Calculated properties

DFT-r2SCAN predicts that Be2C2Si (space group P-4m2, no. 115) has a calculated bandgap energy of 1.1 eV.
DFT-HSE06 predicts that K4O4Zr (space group P-43m, no. 215) has a formation enthalpy of -1.8 eV per atom.